Simulation summary

Compound, Space group, Case, Functional, Remark, Result
Li₂FrAs, -, "slab model of the (010) surface, about 14 Å thick (on the ordered crystal's own axes)", HSEsol, -, VBM depth below vacuum 3.01 eV
Nb₂ScMgN₄, P2/m, "neutral scandium-on-magnesium antisite, 32-atom cell", r2SCAN+SOC, -, "near-Fermi-level density of states (DOS, window half-width ≈ 0.4 eV) 0.307 states/eV per atom"
H₂MnPCO₆, C2/m, "arsenic replacing phosphorus, 1 in 4", DFT (LDA), -, cell spin magnetic moment 20 μB; largest on-site spin moment 4.822 μB
TiSiC₂, P6₃mc, "antimony replacing titanium, 1 in 8", DFT (r2SCAN), -, cell length a 3.192 Å; length of lattice vector c 10.76 Å; average distance from the dopant site to its 4 nearest neighbors 2.104 Å; relative change in mean atomic volume 1.322 %
Zn₃S₂Se(110), Cmc2₁, 7.6 Å film, HSE12s, -, calculated smallest valence-to-conduction band gap at the same k-point 3.696 eV
Ta₂FeS₆, C2/m, "isolated sheet, 1 layer", hybrid DFT (HSE06), doubtful, calculated electronic band gap 0.40 eV
Zn₂RhCa, Cmcm, -, DFT (LDA), -, average volume per atom 17.0 Å3/atom
Cd4HgS3Se2, Cm, "Cu substituting for Cd (next to 4 Se), 1 in 12", DFT (r2SCAN), -, cell length a 7.275 Å; lattice parameter b 4.202 Å; length of lattice vector c 17.42 Å; average distance from the dopant site to its 4 nearest neighbors 2.408 Å; relative change in mean atomic volume -2.299 %